Calculated properties

Ba$_{2}$RuN$_{3}$ (space group Cmce, orthorhombic) | DFT-r2SCAN | bare plasma frequency ω$_{pl}$: 1.41 eV | r.m.s. Fermi speed: 1.78 ×10⁵ m/s | λ × ρ$_{0}$: 48.3 ×10⁻¹⁶ Ω m² | minimum plasma energy ħω_p: 0.91 eV | maximum plasma energy ħω_p: 1.95 eV | product of bulk resistivity and mean free path (ρ$_{0λ}$) along the optimal axis: 28.1 ×10⁻¹⁶ Ω m²
Sc$_{5}$Co$_{2}$IrIn$_{2}$ (space group P4/mbm, tetragonal) | DFT-r2SCAN | bare plasma frequency ω$_{pl}$: 2.43 eV | r.m.s. Fermi speed: 2.87 ×10⁵ m/s | λ × ρ$_{0}$: 28.0 ×10⁻¹⁶ Ω m² | minimum plasma energy ħω_p: 2.20 eV | maximum plasma energy ħω_p: 2.83 eV | product of bulk resistivity and mean free path (ρ$_{0λ}$) along the optimal axis: 25.8 ×10⁻¹⁶ Ω m²
TiRhCuZn (space group I$\bar{4}$m2, tetragonal) | DFT-r2SCAN | bare plasma frequency ω$_{pl}$: 1.97 eV | r.m.s. Fermi speed: 2.65 ×10⁵ m/s | λ × ρ$_{0}$: 41.1 ×10⁻¹⁶ Ω m² | minimum plasma energy ħω_p: 1.22 eV | maximum plasma energy ħω_p: 2.25 eV | product of bulk resistivity and mean free path (ρ$_{0λ}$) along the optimal axis: 34.8 ×10⁻¹⁶ Ω m²
Sc$_{3}$IrGa$_{5}$ (space group Amm2, orthorhombic) | DFT-r2SCAN | bare plasma frequency ω$_{pl}$: 2.56 eV | r.m.s. Fermi speed: 3.69 ×10⁵ m/s | λ × ρ$_{0}$: 29.7 ×10⁻¹⁶ Ω m² | minimum plasma energy ħω_p: 1.69 eV | maximum plasma energy ħω_p: 3.52 eV | product of bulk resistivity and mean free path (ρ$_{0λ}$) along the optimal axis: 17.5 ×10⁻¹⁶ Ω m²
Pt (space group P63/mmc) | DFT-r2SCAN | bare plasma frequency ω$_{pl}$: 7.01 eV | r.m.s. Fermi speed: 4.04 ×10⁵ m/s | λ × ρ$_{0}$: 4.67 ×10⁻¹⁶ Ω m² | minimum plasma energy ħω_p: 4.84 eV | maximum plasma energy ħω_p: 7.87 eV | product of bulk resistivity and mean free path (ρ$_{0λ}$) along the optimal axis: 3.76 ×10⁻¹⁶ Ω m² [experiment: Pt (Fm-3m): plasma energy 6.6 eV (300 K, infrared Drude fit)]
Ca$_{2}$AgBi (space group P4/mmm, tetragonal) | r2SCAN+rVV10 | bare plasma frequency ω$_{pl}$: 3.23 eV | r.m.s. Fermi speed: 6.37 ×10⁵ m/s | λ × ρ$_{0}$: 32.7 ×10⁻¹⁶ Ω m² | minimum plasma energy ħω_p: 2.52 eV | maximum plasma energy ħω_p: 4.31 eV | product of bulk resistivity and mean free path (ρ$_{0λ}$) along the optimal axis: 19.1 ×10⁻¹⁶ Ω m²
Tl2CrU2S6 (space group C2/m) | r2SCAN+rVV10 | bare plasma frequency ω$_{pl}$: 0.41 eV | r.m.s. Fermi speed: 0.98 ×10⁵ m/s | λ × ρ$_{0}$: 314 ×10⁻¹⁶ Ω m² | minimum plasma energy ħω_p: 0.29 eV | maximum plasma energy ħω_p: 0.49 eV | product of bulk resistivity and mean free path (ρ$_{0λ}$) along the optimal axis: 231 ×10⁻¹⁶ Ω m²
SrCu$_{2}$Zn$_{5}$ (space group Immm, orthorhombic) | DFT-r2SCAN | bare plasma frequency ω$_{pl}$: 6.02 eV | r.m.s. Fermi speed: 7.67 ×10⁵ m/s | λ × ρ$_{0}$: 11.3 ×10⁻¹⁶ Ω m² | minimum plasma energy ħω_p: 5.50 eV | maximum plasma energy ħω_p: 6.94 eV | product of bulk resistivity and mean free path (ρ$_{0λ}$) along the optimal axis: 8.74 ×10⁻¹⁶ Ω m²
La3Ru2Ga4 (space group C2/m) | DFT-r2SCAN | bare plasma frequency ω$_{pl}$: 2.63 eV | r.m.s. Fermi speed: 3.75 ×10⁵ m/s | λ × ρ$_{0}$: 27.9 ×10⁻¹⁶ Ω m² | minimum plasma energy ħω_p: 2.09 eV | maximum plasma energy ħω_p: 3.35 eV | product of bulk resistivity and mean free path (ρ$_{0λ}$) along the optimal axis: 18.0 ×10⁻¹⁶ Ω m²
CaLa$_{2}$P (space group R$\bar{3}$m, rhombohedral) | r2SCAN+rVV10 | bare plasma frequency ω$_{pl}$: 1.83 eV | r.m.s. Fermi speed: 3.57 ×10⁵ m/s | λ × ρ$_{0}$: 56.4 ×10⁻¹⁶ Ω m² | minimum plasma energy ħω_p: 0.25 eV | maximum plasma energy ħω_p: 2.24 eV | product of bulk resistivity and mean free path (ρ$_{0λ}$) along the optimal axis: 38.1 ×10⁻¹⁶ Ω m²
Y$_{4}$PtGa$_{12}$ (space group Im$\bar{3}$m, cubic) | DFT-r2SCAN | bare plasma frequency ω$_{pl}$: 3.51 eV | r.m.s. Fermi speed: 6.33 ×10⁵ m/s | λ × ρ$_{0}$: 27.6 ×10⁻¹⁶ Ω m²
MgCu$_{2}$In (space group Fm$\bar{3}$m, cubic) | DFT-r2SCAN | bare plasma frequency ω$_{pl}$: 7.81 eV | r.m.s. Fermi speed: 13.5 ×10⁵ m/s | λ × ρ$_{0}$: 11.0 ×10⁻¹⁶ Ω m²
CaGaSi (space group P6$_{3}$/mmc, hexagonal) | DFT-r2SCAN | bare plasma frequency ω$_{pl}$: 3.77 eV | r.m.s. Fermi speed: 6.04 ×10⁵ m/s | λ × ρ$_{0}$: 21.6 ×10⁻¹⁶ Ω m² | minimum plasma energy ħω_p: 2.49 eV | maximum plasma energy ħω_p: 4.26 eV | product of bulk resistivity and mean free path (ρ$_{0λ}$) along the optimal axis: 17.0 ×10⁻¹⁶ Ω m²
Ba$_{2}$InGa$_{3}$Al$_{4}$ (space group P$\bar{4}$m2, tetragonal) | DFT-r2SCAN | bare plasma frequency ω$_{pl}$: 3.51 eV | r.m.s. Fermi speed: 7.39 ×10⁵ m/s | λ × ρ$_{0}$: 31.9 ×10⁻¹⁶ Ω m² | minimum plasma energy ħω_p: 1.64 eV | maximum plasma energy ħω_p: 4.14 eV | product of bulk resistivity and mean free path (ρ$_{0λ}$) along the optimal axis: 23.3 ×10⁻¹⁶ Ω m²
MgAg$_{2}$In$_{2}$ (space group Pmmn, orthorhombic) | DFT-r2SCAN | bare plasma frequency ω$_{pl}$: 6.71 eV | r.m.s. Fermi speed: 11.8 ×10⁵ m/s | λ × ρ$_{0}$: 13.4 ×10⁻¹⁶ Ω m² | minimum plasma energy ħω_p: 5.39 eV | maximum plasma energy ħω_p: 7.51 eV | product of bulk resistivity and mean free path (ρ$_{0λ}$) along the optimal axis: 10.9 ×10⁻¹⁶ Ω m²
YNi$_{4}$Zn$_{2}$ (space group I4/mmm, tetragonal) | DFT-r2SCAN | bare plasma frequency ω$_{pl}$: 4.20 eV | r.m.s. Fermi speed: 3.80 ×10⁵ m/s | λ × ρ$_{0}$: 11.0 ×10⁻¹⁶ Ω m² | minimum plasma energy ħω_p: 3.27 eV | maximum plasma energy ħω_p: 4.59 eV | product of bulk resistivity and mean free path (ρ$_{0λ}$) along the optimal axis: 9.36 ×10⁻¹⁶ Ω m²
BaCa2LaIn4 (space group R-3m) | DFT-r2SCAN | bare plasma frequency ω$_{pl}$: 3.93 eV | r.m.s. Fermi speed: 5.72 ×10⁵ m/s | λ × ρ$_{0}$: 19.5 ×10⁻¹⁶ Ω m² | minimum plasma energy ħω_p: 3.93 eV | maximum plasma energy ħω_p: 3.95 eV | product of bulk resistivity and mean free path (ρ$_{0λ}$) along the optimal axis: 19.3 ×10⁻¹⁶ Ω m²
Pd$_{8}$Ga$_{2}$Te (space group C2/m, monoclinic) | DFT-r2SCAN | bare plasma frequency ω$_{pl}$: 4.49 eV | r.m.s. Fermi speed: 5.32 ×10⁵ m/s | λ × ρ$_{0}$: 13.8 ×10⁻¹⁶ Ω m² | minimum plasma energy ħω_p: 3.68 eV | maximum plasma energy ħω_p: 4.90 eV | product of bulk resistivity and mean free path (ρ$_{0λ}$) along the optimal axis: 11.9 ×10⁻¹⁶ Ω m²
Ba$_{2}$NiZn$_{4}$ (space group I4/mmm, tetragonal) | DFT-r2SCAN | bare plasma frequency ω$_{pl}$: 2.52 eV | r.m.s. Fermi speed: 2.98 ×10⁵ m/s | λ × ρ$_{0}$: 25.8 ×10⁻¹⁶ Ω m² | minimum plasma energy ħω_p: 2.35 eV | maximum plasma energy ħω_p: 2.85 eV | product of bulk resistivity and mean free path (ρ$_{0λ}$) along the optimal axis: 19.9 ×10⁻¹⁶ Ω m²
CaGdPt$_{2}$ (space group P4/mmm, tetragonal) | DFT-r2SCAN | bare plasma frequency ω$_{pl}$: 5.40 eV | r.m.s. Fermi speed: 7.96 ×10⁵ m/s | λ × ρ$_{0}$: 14.4 ×10⁻¹⁶ Ω m² | minimum plasma energy ħω_p: 4.79 eV | maximum plasma energy ħω_p: 5.69 eV | product of bulk resistivity and mean free path (ρ$_{0λ}$) along the optimal axis: 13.0 ×10⁻¹⁶ Ω m²
Ti$_{6}$Mn$_{5}$Ru (space group Immm, orthorhombic) | DFT-r2SCAN | bare plasma frequency ω$_{pl}$: 4.30 eV | r.m.s. Fermi speed: 3.55 ×10⁵ m/s | λ × ρ$_{0}$: 10.5 ×10⁻¹⁶ Ω m² | minimum plasma energy ħω_p: 4.00 eV | maximum plasma energy ħω_p: 4.79 eV | product of bulk resistivity and mean free path (ρ$_{0λ}$) along the optimal axis: 8.18 ×10⁻¹⁶ Ω m²
Ni5Cu2Al (space group Pbam) | DFT-r2SCAN | bare plasma frequency ω$_{pl}$: 4.14 eV | r.m.s. Fermi speed: 3.31 ×10⁵ m/s | λ × ρ$_{0}$: 11.2 ×10⁻¹⁶ Ω m² | minimum plasma energy ħω_p: 3.80 eV | maximum plasma energy ħω_p: 4.38 eV | product of bulk resistivity and mean free path (ρ$_{0λ}$) along the optimal axis: 9.58 ×10⁻¹⁶ Ω m²
Al2Fe2IrMn2Ni (space group P-4m2) | DFT-r2SCAN | bare plasma frequency ω$_{pl}$: 2.28 eV | r.m.s. Fermi speed: 1.97 ×10⁵ m/s | λ × ρ$_{0}$: 22.7 ×10⁻¹⁶ Ω m² | minimum plasma energy ħω_p: 0.86 eV | maximum plasma energy ħω_p: 2.72 eV | product of bulk resistivity and mean free path (ρ$_{0λ}$) along the optimal axis: 16.3 ×10⁻¹⁶ Ω m²
Ti6TaIn (space group R-3m) | DFT-r2SCAN | bare plasma frequency ω$_{pl}$: 2.40 eV | r.m.s. Fermi speed: 1.97 ×10⁵ m/s | λ × ρ$_{0}$: 20.3 ×10⁻¹⁶ Ω m² | minimum plasma energy ħω_p: 2.13 eV | maximum plasma energy ħω_p: 2.85 eV | product of bulk resistivity and mean free path (ρ$_{0λ}$) along the optimal axis: 17.8 ×10⁻¹⁶ Ω m²